Compound & Symmetry & Method & Structural energy difference ΔE relative to the fcc phase [meV atom⁻¹] \\
\hline
hexagonal Xe & #194 & DFT (LDA) & -0.05 \\